Computed values

Formula, Space group, Case, Method, Lowest zone-center optical phonon frequency (negative if imaginary) [1/cm]
stannite-type CuZn₂InSe₄, -, 1.5 GPa, PBE, 60.17
K2GeF6, P-3m1, on the lattice of K2IrF6, PBEsol, 43.02
SiGeC4P8, P-43m, -, PET-OMAD-S (machine-learned potential), -217.1
wurtzite CdS, -, (0001)-plane biaxial strain: +2%, Stillinger-Weber (force field), 95.44
GeSi₃O₈, C2, 4 GPa, SevenNet-l3i5 (machine-learned potential), 78.21
NiAl₂, Immm, (001)-plane biaxial strain: -2.4%, PBE, 199.1
Zn₂AsBr, P3m1, -, PBE+D3(BJ), 30.20
SnGe, P63mc, -, PBE, 38.18